Q: What does r2SCAN give for Rb2LiRhF6 [#225]?
A: The calculated minimum direct band gap is 2.51 eV.